Calculated properties

Al1 Mn1 Si1 (No. 62) | r2SCAN | compression modulus: 191 GPa
GaSbTe3 (P21/m) | r²SCAN+rVV10 | compression modulus: 22 GPa